DFT results

## cubic SrTiO3 (Pm-3m), Pd on Sr's site
HSE06 results
nearest-neighbour Pd–O distance, charge state -1: 2.29 Å
Pd off-site displacement, q = -1: 0.47 Å
nearest-neighbour Pd–O distance, charge state -2: 2.65 Å
Pd off-site displacement, q = -2: 0.23 Å

## α-quartz GeO₂ (#152), Pd substituting for Ge
HSE06 results
nearest-neighbour Pd–O distance, charge state +3: 1.84 Å
Pd off-site displacement, q = +3: 1.64 Å
nearest-neighbour Pd–O distance, charge state 0: 1.88 Å
Pd off-site displacement, q = 0: 0.15 Å
nearest-neighbour Pd–O distance, charge state -1: 1.93 Å
Pd off-site displacement, q = -1: 0.53 Å

## ordered Hf₀.₅Zr₀.₅O₂ (#65), Pd substituting for Zr
HSE06 results
remark: this charge state isn't settled
nearest-neighbour Pd–O distance, charge state +2: 1.95 Å
Pd off-site displacement, q = +2: 0.18 Å
nearest-neighbour Pd–O distance, charge state +1: 1.96 Å
Pd off-site displacement, q = +1: 0.01 Å